{"compound": "CaMo2O7", "space_group": "P21", "system": "Ag on Ca's site", "method": "the study of a defect in HSE06 (with r²SCAN's lattice and size correction)", "EC − ED (HSE06) [eV]": 4.43, "HSE06 acceptor ionisation energy of the defect, measured from the top of the valence band [eV]": 2.31, "deepest defect energy level above the VBM or below the CBM, whichever is closer (DFT-HSE06) [eV]": 2.31}
{"compound": "Rh3La2Si5", "space_group": "Ibam, orthorhombic", "method": "r²SCAN", "density [g cm⁻³]": 6.90, "E_hull (compound itself excluded from the hull) [meV/atom]": -1, "cohesive energy (E_coh) [eV atom⁻¹]": 5.75, "density of states at the Fermi energy [per eV per atom]": 0.49}
{"compound": "Er2Au", "space_group": "Pnma", "system": "(112) surface", "method": "r²SCAN", "work function φ [eV]": 3.50}
{"compound": "(210) anti-rutile Ti2N surface", "method": "r²SCAN", "r2SCAN E_ads(H2O, molecular) [eV]": -1.34}
{"compound": "(116) TaNaN2 surface", "space_group": "I-42d, tetragonal", "method": "r²SCAN", "remark": "may be polar", "specific surface energy [J/m²]": 2.00}
{"compound": "DyNiGa2", "space_group": "Cmcm", "method": "r²SCAN", "formation energy from the elements [eV atom⁻¹]": -0.70}
{"compound": "ZnCaOS", "space_group": "P6_3mc, hexagonal", "system": "point defect Pb_Ca", "method": "the study of a defect (r²SCAN, along one configuration coordinate)", "FWHM of the defect emission band at 300 K [eV]": 0.47, "HR factor of the defect": 10.8}
{"compound": "(11-20) Al3Zr4 surface", "space_group": "P6/mmm, hexagonal", "method": "r²SCAN", "work function φ [eV]": 4.20}
{"compound": "Tc3Sb4", "space_group": "C2/m, monoclinic", "method": "r²SCAN", "shear modulus μ [GPa]": 68, "tensile modulus [GPa]": 170}
{"compound": "LaNi4B", "space_group": "P6/mmm", "system": "(0001) surface, no spin", "method": "r²SCAN+rVV10", "specific surface energy [J/m²]": 1.96}
{"compound": "(211) Sn2MoNb4Si surface", "space_group": "I4/mcm, tetragonal", "method": "r²SCAN", "work function φ [eV]": 3.89}
{"compound": "V4SrBaN8", "space_group": "P-31m, trigonal", "method": "HSE", "calculated minimum vertical gap between the valence and conduction bands [eV]": 2.37, "calculated band gap including spin-orbit coupling [eV]": 2.27}
{"compound": "IrBa3N3", "space_group": "P6_3/m, hexagonal", "method": "r²SCAN", "density [g cm⁻³]": 6.72, "E_hull (compound itself excluded from the hull) [meV/atom]": 52, "cohesive energy (E_coh) [eV atom⁻¹]": 4.56, "density of states at the Fermi energy [per eV per atom]": 0.30}
{"compound": "NiY2F8", "space_group": "C2/m, monoclinic", "method": "r²SCANh", "electronic band gap (r2SCANh hybrid meta-GGA) [eV]": 5.36, "minimum direct gap minus fundamental gap from r2SCANh [eV]": 0.00}
{"compound": "Ca2BN2F", "space_group": "Pnma, orthorhombic", "method": "HSE", "calculated band gap [eV]": 4.13}
{"compound": "ScCoC2", "space_group": "P4/nmm", "system": "(111) surface", "method": "RPBE", "ΔE_O (RPBE) [eV]": -0.853}